Simulation summary

Se3TeV2 (space group P3m1, no. 156)
functional: PBE+D3(BJ)
formation enthalpy: -0.58 eV/atom

PbTiO2S (space group Pmm2)
functional: DFT (PBE)
remark: doubtful: it includes the strain energy of another functional's geometry
formation enthalpy: -1.76 eV/atom

KHg3O2 (space group Pmma)
functional: PBE+D3(BJ)
formation enthalpy: -0.14 eV/atom

C7Si5 (space group Amm2, no. 38)
functional: DFT-LDA
remark: doubtful: it includes the strain energy of another functional's geometry
formation enthalpy: 0.87 eV/atom

TaGe (space group R-3m)
functional: MACE-MPA-0 (machine-learned potential)
remark: doubtful: it includes the strain energy of another functional's geometry
formation enthalpy: 0.44 eV/atom

In2Al3NAs4 (space group Cm)
functional: DFT (PBE)
formation enthalpy: -0.32 eV/atom

TiHf2TaSi4 (space group Pmmm)
functional: DFT (PBEsol)
formation enthalpy: -0.48 eV/atom

Al4PbSrTe8 (space group P422, no. 89)
functional: DFT (PBE)
formation enthalpy: -0.64 eV/atom